With GGA-PBEsol, we obtain for AlInO3 (R3c, no. 161) a C13 of 92.27 GPa, a C33 of 252.3 GPa, a C44 of 92.93 GPa, a Voigt-Reuss-Hill Poisson ratio ν_VRH of 0.264, a polycrystalline longitudinal sound velocity of 7.155 km s⁻¹ and a shear sound speed (polycrystalline) of 4.050 km s⁻¹. With r²SCAN, we obtain for HfCrF6 (I4/mmm, no. 139) (ferromagnetic (101) planes stacked antiferromagnetically) a maximum spin magnetic moment on a single atom of 3.759 Bohr magnetons and an E − E(FM start) of -0.82 meV per Cr atom. Calculations on Ga2CuPS2 (I-4m2, no. 119) with GGA-PBEsol yield a harmonic average of the effective mass of holes over crystal directions of 0.270 mₑ, a Hill shear modulus of 41.42 GPa, a Young's modulus (Voigt–Reuss–Hill average) of 107.1 GPa, a C11 of 153.8 GPa and a C12 of 37.87 GPa. Calculations on Zr3TiSSe7 (P3m1, no. 156) with optB88-vdW yield an E_form of -1.40 eV per atom. With DSH, we obtain for VSrI4 (P2/m, no. 10) a magnetic moment per atom of 0.50 μB/atom. With GW (G0W0@r²SCAN), we obtain for Mg2BaSi2O7 (C2/c, no. 15) (+1% uniaxial deformation along [100]) a theoretical direct band gap of 7.336 eV. With GGA-PBEsol, we obtain for Ni2TiLaGe2 (P-3m1, no. 164) a DOS within ~0.2 eV of EF of 0.645 states/eV per atom. Calculations on Ba2Cs2STe2 (C2/m, no. 12) with HSE yield a volume per atom of 46.0 Å^3/atom.